{"compound": "ZrNbO4F", "space_group": "Cc", "method": "HSEsol", "net spin moment [Bohr magnetons per atom]": 0.00}
{"compound": "Bi2SbTe", "space_group": "R-3m", "system": "neutral Te vacancy defect (v_Te), tellurium-rich environment", "method": "r2SCAN+rVV10", "defect formation energy [eV]": 0.30}
{"compound": "Zr3TlC", "space_group": "Pm-3m", "method": "r²SCAN", "enthalpy of formation [eV atom⁻¹]": -0.53}
{"compound": "AgCd2AlO4", "space_group": "I-42m", "method": "HSE06", "calculated lowest direct bandgap [eV]": 1.78, "calculated SOC-corrected band gap [eV]": 1.34}